DFT results

1. tetragonal Cs2BaSnI6 (P4/m, No. 83), +1% (001) biaxial strain: PBE theoretical energy gap 1.59 eV
2. hexagonal InSe (P6_3/mmc, No. 194): PBE theoretical energy gap 0.00 eV; vs expt.: InSe (phase not stated): band gap = 1.2 eV (direct, bulk)
3. monoclinic ordered Zr0.5Ti0.5MoSi4 (Pm, No. 6): r²SCAN+rVV10 theoretical energy gap 0.00 eV
4. trigonal ordered In0.5Al0.5P (P3m1, No. 156), +2% (11-20) biaxial strain: GW (G0W0@PBE) theoretical energy gap 1.87 eV; vs expt.: In0.5Al0.5P (alloy, F-43m): smallest direct gap = 2.61 eV (film, 6e+17 carriers per cm³, p-type cladding layer in laser structure, photoreflectance)
5. BaSrTi2O6 (Pm), +3% uniaxial strain along [100], other dimensions held: HSE06 theoretical energy gap 3.62 eV; vs expt.: Ba0.5Sr0.5TiO3 (alloy, Pm-3m): optical gap = 3.05 eV (film, spin-coated at 5500 rpm on Si, annealed at 850 C, Tauc plot from reflectance)
6. LiCu7O4 (C2/m): r2SCAN theoretical energy gap 1.13 eV
7. orthorhombic HfNiSi2 (Pmn2_1, No. 31), +2.25% equibiaxial strain in (001), other strain components zero: r2SCAN theoretical energy gap 0.00 eV
8. trigonal ordered GaTe0.125Se0.875 (P3m1, No. 156), -1.6% (0001) biaxial strain: PBEsol+D3 theoretical energy gap 0.55 eV
9. rhombohedral ordered Ge2Sn0.5Si0.5N4 (R3m, No. 160), +1% equibiaxial strain in (0001), other strain components zero: HSE06+D3(BJ) theoretical energy gap 2.74 eV
10. trigonal ordered Hg0.5Zn0.5Se (P3m1, No. 156), P3m1 site ordering, fraction of unlike pairs = 38%: PBEsol theoretical energy gap 0.00 eV
11. monoclinic SbGa3PAs3 (Pm, No. 6): rSCAN theoretical energy gap 0.00 eV
12. wurtzite SiC, P = 10 GPa: B3PW91 theoretical energy gap 3.70 eV; vs expt.: SiC (2H, P63mc) at ambient pressure: band gap = 3.2 eV
13. orthorhombic TiIrO4 (Cmmm, No. 65), shear strain of +3.6% between the [010] and [100] directions: RPBE theoretical energy gap 0.00 eV
14. orthorhombic MgGeAs2 (Pna2_1, No. 33): PBE0@PBE theoretical energy gap 2.16 eV
15. CsLiS2 (P3m1): PBE theoretical energy gap 1.04 eV
16. orthorhombic SbSI (Pnma, No. 62), +2.25% uniaxial strain parallel to [001]: r²SCAN+D3(BJ) theoretical energy gap 1.82 eV; vs expt.: unstrained SbSI (paraelectric, Pnma): optical gap = 1.95 eV (300 K, optical absorption edge)
17. AlB7As8 (Imm2): PBE+D3(BJ) theoretical energy gap 0.00 eV
18. Bh-ordered CoPt, P = 8 GPa: LAK theoretical energy gap 0.00 eV; vs expt.: CoPt (phase not stated) at ambient pressure: band gap = 0 eV (metallic, no gap)
19. InGaSe2, sheet, +1.6% uniaxial strain in its plane, at right angles to a shortest lattice vector, other dimensions held: HSE06+D3(BJ) (remark: doubtful: the step to a band edge, which was taken from another method's bands, may not hold here) theoretical energy gap 2.06 eV
20. tetragonal LiCu4PSb2 (P4/mmm, No. 123): PBE+D3(BJ) theoretical energy gap 0.00 eV
21. rhombohedral Mg2TiSiO6 (R3, No. 146): LDA theoretical energy gap 3.30 eV
22. monoclinic NbMo (P2/m, No. 10): AM05 theoretical energy gap 0.00 eV
23. monoclinic Na5MnO5 (C2/c, No. 15), FM state: HSE06 theoretical energy gap 2.22 eV
24. tetragonal ScBiO2Te (I4mm, No. 107): r2SCAN theoretical energy gap 0.94 eV
25. trigonal TiO2 (P3_121, No. 152), -0.75% uniaxial strain parallel to [0001]: LDA theoretical energy gap 3.19 eV; vs expt.: unstrained TiO2 (anatase, I41/amd): band gap = 3.2 eV
26. orthorhombic ordered Ta0.5Nb0.5Ni3 (Pmm2, No. 25), +1.5% equibiaxial strain in (100), other strain components zero: PBE theoretical energy gap 0.00 eV
27. ordered WSe0.5S1.5, sheet: r²SCAN+rVV10 theoretical energy gap 2.04 eV
28. SnSi5Ge6 (Pm): HSE06@PBE theoretical energy gap 0.80 eV
29. orthorhombic BC2P (P222_1, No. 17), -1.2% uniaxial strain parallel to [100]: PBE0@PBE theoretical energy gap 2.38 eV
30. MgScGaO4 (R3m), +4.5% uniaxial strain along [0001]: GW (G0W0@PBE) theoretical energy gap 4.57 eV
31. tetragonal TiNbO4 (I4_1md, No. 109): PBE theoretical energy gap 0.00 eV
32. trigonal ordered W0.5Mo0.5S1.5Se0.5 (P3m1, No. 156), -2.25% (0001) biaxial strain: WC theoretical energy gap 0.77 eV